Computed values

amorphous SiO2 with 4.1 OH per nm², GaCl3 adsorbed, 1.45 nm² cell by transition-state theory on ωB97M-V//r2SCAN+rVV10 (remark: not checked against measurements; one patch of a glass that a learned potential made; the slab has a lower form) → Arrhenius activation energy for molecular desorption (250 °C) 1.23 eV, log10[k_des,mol (s⁻¹)] at 150 °C 2.2, log10[k_des,mol (s⁻¹)] at 250 °C 5.1, log10[k_des,mol (s⁻¹)] at 350 °C 7.0, log10[k_des,mol (s⁻¹)] at 450 °C 8.3
clean (110) facet of W, HfI4 adsorbed on a full inhibitor layer of aniline (bound by aniline → C6H6N* + ½ H2; 2.0 per nm²), in-plane cell area 1.48 nm² by transition-state theory on r2SCAN+rVV10 (remark: not checked against measurements; the inhibitors move aside, over an unknown barrier; with estimated vibrations) → Arrhenius activation energy for molecular desorption (250 °C) 3.36 eV, log10 of the desorption prefactor of the molecularly adsorbed species in s⁻¹ at 250 °C 18.8, log10[k_des,mol (s⁻¹)] at 150 °C -21.2, log10[k_des,mol (s⁻¹)] at 250 °C -13.5, log10[k_des,mol (s⁻¹)] at 350 °C -8.4
clean (0001) facet of Ru, Hf(NO3)4 adsorbed on a full inhibitor layer of aniline (bound by aniline → C6H6N* + ½ H2; 1.9 per nm²), in-plane cell area 1.57 nm² by transition-state theory on rev-vdW-DF2//r2SCAN+rVV10 (remark: not checked against measurements; with estimated vibrations) → Arrhenius activation energy for molecular desorption (250 °C) 2.97 eV, log10[k_des,mol (s⁻¹)] at 150 °C -16.6, log10[k_des,mol (s⁻¹)] at 250 °C -9.8, log10[k_des,mol (s⁻¹)] at 350 °C -5.2
amorphous HfO2 with 6.7 OH per nm², benzenethiol adsorbed, 1.19 nm² cell by transition-state theory on rev-vdW-DF2//r2SCAN+rVV10 (remark: not checked against measurements; one patch of a glass that a learned potential made) → Arrhenius activation energy for molecular desorption (250 °C) 0.78 eV, log10[k_des,mol (s⁻¹)] at 150 °C 8.3, log10[k_des,mol (s⁻¹)] at 250 °C 10.1, log10[k_des,mol (s⁻¹)] at 350 °C 11.3, log10[k_des,mol (s⁻¹)] at 450 °C 12.1
amorphous Si3N4 film surface with NH2 and NH site densities of 4.3 and 4.3 nm⁻², respectively, MoO2Cl2 adsorbed on a full inhibitor layer of butylamine (bound by BuNH2 → C4H11N*; 1.7 per nm²), less one molecule per cell,, in-plane cell area 1.16 nm² by transition-state theory on r2SCAN+rVV10 (remark: not checked against measurements; one patch of a glass that a learned potential made; the slab has a lower form; with estimated vibrations) → Arrhenius activation energy for molecular desorption (400 °C) 1.54 eV, log10 of the desorption prefactor of the molecularly adsorbed species in s⁻¹ at 400 °C 17.3, log10[k_des,mol (s⁻¹)] at 250 °C 2.4, log10[k_des,mol (s⁻¹)] at 400 °C 5.7, log10[k_des,mol (s⁻¹)] at 550 °C 7.8
amorphous Al2O3 film surface with an areal OH density of 7.2/nm², HfCl4 adsorbed on a full inhibitor layer of (dimethylamino)trimethylsilane (bound by SiMe3(NMe2) + H* → SiC3H9* + C2H7N; 2.7 per nm²), in-plane cell area 1.11 nm² by transition-state theory on r2SCAN+rVV10 (remark: not checked against measurements; one patch of a glass that a learned potential made; the slab has a lower form; with estimated vibrations) → Arrhenius activation energy for molecular desorption (250 °C) 0.77 eV, log10 of the desorption prefactor of the molecularly adsorbed species in s⁻¹ at 250 °C 18.6, log10[k_des,mol (s⁻¹)] at 150 °C 9.4, log10[k_des,mol (s⁻¹)] at 250 °C 11.2, log10[k_des,mol (s⁻¹)] at 350 °C 12.4